Compound & Symmetry & Case & Method & Remark & Substitution energy E$_{sub}$ [eV] \\
\hline
IrTaO$_4$ & Pmn2$_1$, No. 31 & substitutional vanadium on the Ta site, on 1 of 4 sublattice sites & DFT-r2SCAN & - & -0.12 \\
ordered Hf$_{0.25}$Zr$_{0.75}$C & Pm$\bar{3}$m, No. 221 & substitutional W on the Hf site (W$_\text{Hf}$), on 1 of 4 sublattice sites & DFT-PBEsol & - & 1.84 \\
ordered Zr$_{0.2}$Ti$_{0.8}$N & C2/m, No. 12 & substitutional Pb on the Ti site (Pb$_\text{Ti}$) (site 2 of 2), on 1 of 12 sublattice sites & DFT-PBEsol & - & 8.54 \\
ScSi$_2$TaO$_8$ & I$\bar{4}$m2, No. 119 & substitutional In on the Si site (In$_\text{Si}$) (site 1 of 2), on 1 of 6 sublattice sites & DFT-PBEsol & - & 8.33 \\
ordered Cd$_{0.75}$Hg$_{0.25}$S & Amm2, No. 38 & substitutional Ag on the Hg site (Ag$_\text{Hg}$), on 1 of 4 sublattice sites & DFT (LDA) & doubtful: it includes the strain energy of another functional's geometry & 1.06 \\
Al$_2$Cu$_2$AgNi & P4mm, No. 99 & substitutional Au on the Ni site (Au$_\text{Ni}$), on 1 of 4 sublattice sites & WC & doubtful: it includes the strain energy of another functional's geometry & 0.39 \\
SiC7 & P-42m & H substituting for C (site 1 of 3), under +0.8% of biaxial strain in the (001) plane, 1 in 28 & DFT-PBE & - & 0.53 \\
PbSi$_5$Ge$_6$ & P3m1, No. 156 & substitutional As on the Ge site (As$_\text{Ge}$) (site 2 of 6), on 1 of 18 sublattice sites & DFT-PBE & - & 0.49 \\
Gd$_3$LaO$_6$ & Pm, No. 6 & substitutional As on the O site (As$_\text{O}$) (site 1 of 6), on 1 of 18 sublattice sites & MACE-MPA-0 (machine-learned potential) & - & 5.44 \\
ordered Hf$_{0.6}$Zr$_{0.4}$S$_{0.6}$Se$_{1.4}$ & P3m1, No. 156 & substitutional Br on the S site (Br$_\text{S}$) (site 3 of 3), on 1 of 9 sublattice sites & r²SCAN+D3(BJ) & - & 0.51 \\
ordered CuIn$_{0.5}$Al$_{0.5}$S$_2$ & I$\bar{4}$, No. 82 & substitutional Co on the Cu site (Co$_\text{Cu}$) (site 1 of 2), on 1 of 8 sublattice sites & DFT-PBE & - & 1.05 \\
Ga$_3$PAsSb & P3m1, No. 156 & substitutional Cd on the Ga site (Cd$_\text{Ga}$) (next to 1 As and 3 P), on 1 of 12 sublattice sites & PET-OMat-S (machine-learned potential) & - & 0.43 \\
ordered CrW$_{0.5}$Mo$_{0.5}$N$_2$ & P3m1, No. 156 & substitutional Ti on the Mo site (Ti$_\text{Mo}$), on 1 of 4 sublattice sites & rev-vdW-DF2 & doubtful: it includes the strain energy of another functional's geometry & -2.55 \\
tetragonal ZrO$_2$ & - & substitutional Ti on the Zr site (Ti$_\text{Zr}$), on 1 of 8 sublattice sites & SCAN & doubtful: it includes the strain energy of another functional's geometry & 1.55 \\
Cd2ZnS3 & P3m1 & Hg substituting for Cd (site 1 of 2), 1 in 8 & DFT-PBEsol & doubtful: it includes the strain energy of another functional's geometry & 0.86 \\
ordered Cd$_{0.5}$Zn$_{0.5}$Te & R3m, No. 160 & substitutional Ag on the Zn site (Ag$_\text{Zn}$), on 1 of 7 sublattice sites & DFT-PBE & doubtful & 1.09 \\
ordered Hf$_{0.5}$Ti$_{0.5}$NiSn & Pmn2$_1$, No. 31 & substitutional As on the Sn site (As$_\text{Sn}$) (next to 4 Hf, 4 Ni and 2 Ti), on 1 of 8 sublattice sites & PET-MAD-S 1.6 (machine-learned potential) & - & -0.38 \\
ordered Sc$_{0.5}$In$_{0.25}$Al$_{0.25}$N & C2/m, No. 12 & substitutional Ga on the Al site (Ga$_\text{Al}$), on 1 of 4 sublattice sites & SevenNet-0 (machine-learned potential) & - & 2.02 \\
SnAlLi$_5$Ag & R3m, No. 160 & substitutional Pb on the Ag site (Pb$_\text{Ag}$), on 1 of 4 sublattice sites & DFT-PBEsol & - & 0.39 \\
ordered Ta$_{0.5}$Nb$_{0.5}$N & Pmm2, No. 25 & substitutional C on the N site (C$_\text{N}$) (site 2 of 4), on 1 of 12 sublattice sites & MACE-MPA-0 (machine-learned potential) & - & 2.00 \\
CuPdSi$_2$Ge$_2$ & R3m, No. 160 & substitutional In on the Si site (In$_\text{Si}$) (10-fold site), on 1 of 8 sublattice sites & DFT-PBE & - & -0.24 \\
ordered W$_{0.5}$Mo$_{0.5}$S$_2$ & Pmma, No. 51 & substitutional Re on the Mo site (Re$_\text{Mo}$), on 1 of 4 sublattice sites & PET-OMat-S+D3(BJ) (machine-learned potential) & - & 1.26 \\
Al4As3P & P-43m & Zn substituting for Al, 1 in 16 & DFT-PBE & doubtful & 1.24 \\
GeSiCSn & P3m1, No. 156 & substitutional As on the Sn site (As$_\text{Sn}$), on 1 of 9 sublattice sites & PET-OMat-S (machine-learned potential) & - & 1.32 \\